Computed values

DFT-LDA predicts that the (010) face of monoclinic InTlF₃ in C2/m (film thickness 8.7 Å) has a valence band maximum below the vacuum level of 5.71 eV.
r²SCAN gives Sc at the Y position (Sc_{Y}) (6-fold site) in rhombohedral RuY₇I₁₂ in R3̄ (1/14 substitution) an a-axis lattice constant of 15.60 Å, a c-axis lattice parameter of 10.75 Å, an average nearest-neighbor distance at the 6-coordinate dopant site of 2.991 Å and a relative change in mean atomic volume of -1.394 %.
HSE predicts that Pt substituting for Au (site 3 of 3) in Sc3NiAu2 in P-3m1 (8.33% Pt) has a density of states within about 0.4 eV of the Fermi energy of 0.530 states/eV per atom.
PET-OMat-S (machine-learned potential) gives tetragonal Sn₈Ni₄PtPd₃ in I4mm (remark: doubtful: the cell and its end members may not have kept one structure) an alloy formation enthalpy from the P4mm parent compounds PdNiSn₂ and PtNiSn₂ of -0.045 meV/atom.
GAM gives orthorhombic Ga₂Au₂Sr in Cmme a density of states within about 0.4 eV of the Fermi energy of 0.454 states/eV per atom.
mBEEF gives P at the S position (P_{S}) (site 3 of 3) in trigonal ZnHg₅S₃Se₃ in P3m1 (1/9 substitution) (remark: doubtful: it includes the strain energy of another functional's geometry) a substitution energy of 1.54 eV.
SOGGA11 gives Mn3Si in R-3m a density of states within about 0.4 eV of the Fermi energy of 1.327 states/eV per atom, a spin polarization around the Fermi energy of 47.62 % and a largest atomic spin magnetic moment of 1.626 Bohr magnetons. When Mn3Si (Heusler type, Fm-3m) is measured, the ordered moment is 2 μB (for Mn, Mn I site, approximate).
GAM gives α-V2O5 in Pmmn a calculated largest eigenvalue gap in the neighborhood of the Fermi level of 1.778 eV and a calculated gap between the highest occupied and lowest unoccupied levels of 1.778 eV. As measured, V2O5 (Pmmn) has a band gap of 2.1 eV.
r²SCAN gives a (110) surface slab of CuNiCoTi (about 8 Å thick, with molybdenum in place of the outermost copper) a calculated energy gap of 0.00 eV.
SOGGA gives monoclinic In₃Zn₆Y₂LaMg₃ in C2 (remark: doubtful: it includes the strain energy of another functional's geometry) an alloy formation enthalpy from the F222 parent compounds MgLaZn₂In and MgYZn₂In of 1.330 meV/atom.
DFT-LDA predicts that the (001) face of monoclinic Ni₃Si₄ in C2/m (film thickness 17.9 Å) has a density of states within about 0.2 eV of the Fermi energy of 0.314 states/eV per atom.
r²SCAN gives the (112̄0) face of rhombohedral BiRbF₆ in R3̄ (film thickness 15.7 Å) an electron affinity (EA) of 6.38 eV.